Calculated properties

When ZrGeSiN4 [Cm] is calculated with DFT (r2SCAN), the E_form is -0.72 eV/atom.